According to ωB97M-V//ωB97X-D3(BJ), gaseous CH2Ph (name: benzyl radical) has a carbon 2p content of the orbital containing the added electron in the relaxed negative ion of 99 % and a root-mean-square (RMS) radius of the orbital occupied by the extra electron in the geometry-optimized anion of 2.3 angstrom.
According to HSE06 ΔSCF on r2SCAN geometries, a Ga atom (neighbours O at 1.84, 1.89, 2.03 and 2.09 Å; H at 1.62 Å; nearest metal Zn at 2.80 Å; 1.62 Å from the defect) at interstitial H (charge -1; as H on metal; nearest metals Ga at 1.6 Å, Zn at 2.0 Å, Ga at 2.6 Å, Zn at 3.1 Å and In at 3.2 Å) in a-InGaZnO4 (low density, 5.53 g/cc) (remark: not checked against measurements; a learned potential made the glass; usually not the lowest form at this charge; without the cell's charged background, about 0.2 eV higher per unit of positive charge) has a gallium 2p core-level binding energy minus its mean value in the film without defects of -0.33 eV.
At the dielectric-dependent r2SCAN hybrid on r2SCAN geometries level, the 90° Shockley partial dislocation in BP (F-43m, No. 216) (Burgers vector 1/6⟨112⟩, line along ⟨110⟩, glide plane (111), core structure: glide set, with the single-period reconstruction, dipole array with cores 16 Å apart) (remark: the same calculation in HSE06 missed its lab check; the cell has little or no gap, so it may not be converged; an electronic state is unsure) shows a topmost filled level over both cores, measured from the top of the bulk valence band, at a bulk gap of 2.0 eV of 0.06 eV and an energy of the lowest empty state with respect to the top of the bulk valence band, taken over both cores, at a bulk energy gap of 2.0 eV of 0.28 eV.
According to r2SCAN+rVV10, amorphous Al2O3 with F (rearranged, 5.4 O replaced per nm², 2 F added per O removed) (lateral cell area of 1.11 nm²) (remark: a rebuilt layer, which a real surface needn't reach; one patch of a glass that a learned potential made) has a shift of the vacuum level from the unmodified surface, relative to the potential deep in the slab of -0.21 eV.
According to r²SCAN, wurtzite AlN with B on 25% of the cation sites, with the dopants filling whole columns along c (stress-free, Al36B12N48 cell, uniform polarization reversal through the layered hexagonal structure) (remark: the same calculation in r2SCAN+rVV10 missed its lab check; real films switch at far lower fields) has an intrinsic Ec from the steepest slope of the path (forward) of 41.0 MV/cm and an intrinsic coercive field from max. dE/dP along the path, backward switching of 41.0 MV/cm.
At the r2SCAN+rVV10 level, the ligand transfer F* + HCl → Cl* + HF, which hands Cl to a top Si atom (originally bonded to 3 O and 1 F) on amorphous SiO2 with 4.1 F per nm² (1.45 nm² cell) (remark: this method missed its lab check on barriers; one patch of a glass that a learned potential made) shows an activation barrier relative to the adsorbed state of 1.86 eV, a ΔETS (relative to the separated reactants) of 1.58 eV, a reverse barrier height referenced to the adsorbed products of 1.34 eV and a max_(i<j) (Ej − Ei) along the reaction path, including desorption of 1.86 eV.
At the PBE0-D4//rev-vdW-DF2 level, solid Co(C8H12P)(C8H12) (C8H12P has SMILES Cc1[p-]c(C)c(C)c1C, C8H12 has SMILES CC1=C(C)C(C)=C1C) (molecular crystal in the P21/c structure, primitive cell of 4 formula units) (remark: the same calculation in rev-vdW-DF2 missed its lab check on differences between like compounds) shows a vibrationless sublimation energy Δ_subE at 0 K of 95.8 kJ mol⁻¹, an estimated sublimation enthalpy ΔH_sub at 298 K (static ΔE_sub − 2RT) of 90.8 kJ mol⁻¹ and a dispersion component (D4) of the static energy of sublimation of 104.0 kJ mol⁻¹.
According to r2SCAN+rVV10, a ferroelectric Pca2_1 Hf0.5Zr0.5O2(001) film sandwiched between Mo(110) electrodes under short-circuit conditions (8 cation planes thick, ordered alloy, at +2% biaxial strain, bcc Mo strained to fit the film, abrupt single-domain model, polarization counted from cubic fluorite, at the interface that the polarization points toward) (remark: not checked against measurements; the film reconstructed here) has a d(outermost film cations–first electrode plane) of 2.51 angstrom, a buckling of the first electrode layer of 0.36 angstrom, an electrode Bader charge (half nearest the interface) of 0.58 e/nm², an average net charge on the film's outermost oxygen atoms from Bader analysis of -1.28 e and a maximum height of the film's O atoms above its outermost cation plane of 1.06 angstrom.
According to GGA-PBEsol, tetragonal (P42/nmc) ZrO2 with Al on 6.25% of the cation sites, Ge on 3.12% of the cation sites and compensating vacancies on 1.56% of the O sites (stress-free, one quasi-random Zr29Al2GeO63 cell) (remark: the same calculation in r2SCAN+rVV10 missed its lab check; the polar phase is strongly distorted) has a total energy relative to the ferroelectric orthorhombic phase (Pca21) of -19.5 meV per formula unit.
At the r2SCAN+rVV10//rev-vdW-DF2 level, the reaction SiCl2OCH(CH2N(CH3)2)(CH3)* → SiClOCH(CH2N(CH3)2)(CH3)* + Cl* on Ni/Si-terminated NiSi(010) (axes b < a < c) (remark: the same calculation in rev-vdW-DF2 missed its lab check; the surface itself rearranges) shows an activation energy (Ea) relative to the adsorbed reactant state of 0.67 eV.
At the r²SCAN level, F on As's site in zinc-blende GaAs (F-43m) (charge +2) shows a mean Bader charge on 2 Ga atoms at 2.1 Å from the defect centre of 0.87 e, a mean Bader charge on 2 Ga atoms at 3.5 Å from the defect centre of 0.64 e, a mean Bader charge on 4 As atoms at 3.5 Å from the defect centre of -0.66 e, a q_Bader(As) for one atom 3.9 Å from the defect center of -0.66 e, a q_Bader(As) for one atom 4.0 Å from the defect center of -0.66 e and a mean Bader charge on 2 Ga atoms at 4.1 Å from the defect centre of 0.67 e.
At the RPBE//rev-vdW-DF2 level, *MoCl4 → *MoCl3 + *Cl on Mo(110) predosed with oxygen to 10.7 atoms nm⁻² (simulation cell of 1.12 nm² in the surface plane) (remark: the layer has a lower arrangement that the search missed) shows an energy of the activated complex relative to the reactant in the gas phase of -0.32 eV and a transition-state destabilisation relative to the clean surface, both energies referenced to the gas (positive = less stable) of 3.12 eV.
According to PBEsol at r2SCAN's lattice, the (Si(Hf) + V(Hf)) complex in monoclinic HfO2 (charge -4, C1 symmetry, local vibrational mode: the 3rd highest of 3, mainly a stretch of O-Si) (remark: its lab check passed, but had no case like this; may lie within the host's longitudinal optical band) has a harmonic vibrational wavenumber of 841 1/cm.
According to RPBE on rescaled PBEsol geometries, a freestanding NW (wire axis ∥ [100], D = 0.59 nm) of Co (Fm-3m, No. 225) (9 atoms per unit cell) has a largest atomic moment, m_max of 2.00 Bohr magnetons, a lowest site magnetic moment (largest moment taken as positive) of 1.70 Bohr magnetons and a sum of local magnetic moments per 9-atom cell of 17.18 Bohr magnetons.
At the DD-PBE0 on HSE06 geometries level, the point defect Re(Si) in Si (charge 0, spin 1/2, about D2d symmetry, nucleus: Re with 4 Si at 2.37 Å, part of the defect and with the most spin) (remark: transition-metal guests' couplings missed their lab check; a mean over unlike nuclei or directions; the orbital term is left out, and may be large) shows an isotropic ¹⁸⁷Re hyperfine coupling a of -46.5 MHz and an axial ¹⁸⁷Re hyperfine coupling b (A∥ = a + 2b) of -49.2 MHz.
According to RPBE//rev-vdW-DF2, the elementary step SiBr2N(CH3)2* + * → N(CH3)2* + SiBr2* on Si-terminated TiSi2(111) in the C54 phase (remark: not checked against measurements) has a reaction energy at infinite separation of the adsorbed species of 0.32 eV.